Task: estimate the DFT (PBEsol) result for the band of the bend of SiH bonded to three C (mixed with the motion of the slab's own bonds; skeletal bend at C bonded to four Si; the 2nd highest in wavenumber of 3 such; 8 modes per cell) at the reacting site after the step SiH4(g) → SiH3* + H* (at two bonded surface atoms (bare Si and bare C)) on otherwise H-terminated 4H-SiC(11$\bar{2}$0) (1.1 nm² supercell) (remark: not checked against measurements; the product may have lower forms; less sure, as it couples to atoms that were held; rough, from few k-points).
Answer: integrated IR absorption intensity per cell, summed over both in-plane polarisations 3100 km/mol